Calculated properties

Ba₂O₆PdTh (Fm3̄m)
functional: r2SCAN shifted to the HSE06 gap
onset of direct absorption at 10 per μm: 4.15 eV
direct absorption at 589 nm: 0.00 per μm
efficiency of an ideal solar cell 0.5 μm thick by direct absorption: 0.3 %

S₃Tl₂Zr (P2₁/m)
functional: r2SCAN+rVV10
electron mass (along b): 0.48 m_e
electron mass (at 10° from [10−1]): 2.5 m_e
electron mass (at 25° from [101]): 29 m_e

Br₃CdH₄N (Pnma)
functional: r2SCAN+rVV10
formation energy: -0.75 eV per atom

Ba₂GeIn₃ (Pmm2)
functional: r2SCAN
calculated band gap: 0.00 eV

FeMg₁₃ (C2/m)
functional: r2SCAN
field gradient Vzz (Fe): 1.90 ×10²¹ V/m²
field gradient's asymmetry (Fe): 0.68

F₆PdSb (Fm3̄m)
functional: r2SCAN
magnetisation: 0.082 T
spin polarisation at Fermi level: -77 %

Br₆Cs₂GdK (Fm3̄m)
functional: r2SCAN+rVV10
mean Bader basin volume (Cs): 44.9 Å³
mean Bader basin volume (K): 19.1 Å³
mean Bader basin volume (Gd): 16.5 Å³
mean Bader basin volume (Br): 44.8 Å³

Hg₃O₆S (P3₁)
functional: r2SCAN shifted to the HSE06 gap
calculated onset above band gap: 0.67 eV
onset of direct absorption at 10 per μm: 4.48 eV
direct absorption at 589 nm: 0.00 per μm
efficiency of an ideal solar cell 0.5 μm thick by direct absorption: 6.8 %

Sc3MgO (Pmmm)
functional: r2SCAN
wavelength (dip in reflectance): 470 nm
reflectance (dip in reflectance): 43 %

Y2HfCo9 (R-3m)
functional: r2SCAN
states at the Fermi level per eV per atom of its element (Y 4d): 0.39
states at the Fermi level per eV per atom of its element (Hf 5d): 0.78
states at the Fermi level per eV per atom of its element (Co 3d): 1.19

GaGe₃La₂ (Pmm2)
functional: r2SCAN
density: 6.57 g/cm³

C₄H₄CdCl₂N₆ (C2/c)
functional: r2SCAN+rVV10 shifted to the HSE06 gap
onset of direct absorption at 1 per μm: 5.69 eV
calculated onset above band gap: 0.23 eV
onset of direct absorption at 10 per μm: 6.21 eV
direct absorption at 589 nm: 0.00 per μm
efficiency of an ideal solar cell 0.5 μm thick by direct absorption: 0.0 %